DFT results

Zr6CS3 in P21/c by r2SCAN meta-GGA → average Zr Bader charge 1.22 e, average C Bader charge -2.26 e, average S Bader charge -1.68 e
Pd$_{6}$AgAu$_{5}$ in P2/m, no. 10 by r2SCAN meta-GGA → average Pd Bader charge 0.04 e, average Ag Bader charge 0.23 e, average Au Bader charge -0.10 e
LaMg9Rh2 in I41/amd by r2SCAN meta-GGA → average La Bader charge 1.22 e, average Mg Bader charge 1.03 e, average Rh Bader charge -5.24 e
C11H8BrN3O3 in P21 by r2SCAN+rVV10 → average C Bader charge 0.26 e, average H Bader charge 0.20 e, average O Bader charge -0.73 e, average N Bader charge -0.75 e, average Br Bader charge -0.05 e
CaPdCd$_{2}$ in Pnma, no. 62 by r2SCAN meta-GGA → average Ca Bader charge 1.38 e, average Pd Bader charge -1.00 e, average Cd Bader charge -0.19 e
C$_{8}$H$_{10}$N$_{4}$OS$_{2}$ in P2$_{1}$, no. 4 by r2SCAN+rVV10 → average C Bader charge 0.49 e, average H Bader charge 0.13 e, average O Bader charge -1.23 e, average N Bader charge -1.07 e, average S Bader charge 0.12 e
LiH$_{2}$At in Cmcm, no. 63 by r2SCAN+rVV10 → average Li Bader charge 0.89 e, average H Bader charge -0.02 e, average At Bader charge -0.86 e
HfZrGa in Fmmm, no. 69 by r2SCAN meta-GGA → average Hf Bader charge 0.70 e, average Zr Bader charge 0.85 e, average Ga Bader charge -1.55 e
LaCuGa3 in I-4m2 by r2SCAN meta-GGA → average La Bader charge 1.46 e, average Cu Bader charge -0.37 e, average Ga Bader charge -0.36 e
LaFeCo$_{3}$B in P6/mmm, no. 191 by r2SCAN meta-GGA → average La Bader charge 1.35 e, average Fe Bader charge 0.04 e, average Co Bader charge -0.29 e, average B Bader charge -0.52 e
polarite (Pd$_{2}$PbBi) by r2SCAN meta-GGA → average Pd Bader charge -0.42 e, average Pb Bader charge 0.45 e, average Bi Bader charge 0.39 e
BaLaMn$_{2}$Se$_{5}$ in P4/mmm, no. 123 by r2SCAN+rVV10 → average Ba Bader charge 1.55 e, average La Bader charge 1.86 e, average Mn Bader charge 1.14 e, average Se Bader charge -1.14 e
Mn$_{2}$SnS$_{6}$ in C2/m, no. 12 by r2SCAN+rVV10 → average Mn Bader charge 1.35 e, average Sn Bader charge 1.70 e, average S Bader charge -0.73 e
Ca2Pd3PtAl4 in P-4m2 by r2SCAN meta-GGA → average Ca Bader charge 1.44 e, average Pd Bader charge -2.31 e, average Pt Bader charge -2.30 e, average Al Bader charge 1.59 e
LaMn$_{2}$Al$_{10}$ in Cmcm, no. 63 by r2SCAN meta-GGA → average La Bader charge 1.26 e, average Mn Bader charge -1.46 e, average Al Bader charge 0.17 e
Y$_{3}$NiZn$_{3}$ in Imm2, no. 44 by r2SCAN meta-GGA → average Y Bader charge 1.53 e, average Ni Bader charge -1.17 e, average Zn Bader charge -1.14 e
BaAg$_{2}$SnSe$_{4}$ in Ama2, no. 40 by r2SCAN+rVV10 → average Ag Bader charge 0.28 e, average Ba Bader charge 1.50 e, average Sn Bader charge 1.27 e, average Se Bader charge -0.83 e
Sc$_{2}$Mo$_{4}$Ni$_{3}$C$_{3}$ in C2/c, no. 15 by r2SCAN meta-GGA → average Sc Bader charge 1.64 e, average Mo Bader charge 0.89 e, average Ni Bader charge -0.71 e, average C Bader charge -1.56 e
LiInI$_{2}$ in Pnma, no. 62 by r2SCAN+rVV10 → average Li Bader charge 0.89 e, average In Bader charge 0.64 e, average I Bader charge -0.76 e
ZnNiTiO4 in Imma by r2SCAN+U → average Zn Bader charge 1.36 e, average Ni Bader charge 1.32 e, average Ti Bader charge 2.38 e, average O Bader charge -1.26 e
C$_{14}$H$_{26}$Cl$_{4}$Hg$_{2}$N$_{2}$O$_{4}$P$_{2}$S$_{2}$ in P$\bar{1}$, no. 2 by r2SCAN+rVV10 → average N Bader charge -1.67 e, average H Bader charge 0.08 e, average Hg Bader charge 0.82 e, average C Bader charge 0.16 e, average P Bader charge 3.33 e, average O Bader charge -1.37 e
Rb$_{4}$IrO$_{4}$ in I4/m, no. 87 by r2SCAN meta-GGA → average Rb Bader charge 0.82 e, average Ir Bader charge 1.32 e, average O Bader charge -1.16 e
C$_{17}$H$_{12}$BrFN$_{2}$O$_{2}$ in P$\bar{1}$, no. 2 by r2SCAN+rVV10 → average C Bader charge 0.27 e, average H Bader charge 0.12 e, average O Bader charge -1.24 e, average N Bader charge -1.32 e, average Br Bader charge -0.10 e, average F Bader charge -0.69 e
Rh5PdGa6 in Immm by r2SCAN meta-GGA → average Rh Bader charge -0.67 e, average Pd Bader charge -0.54 e, average Ga Bader charge 0.64 e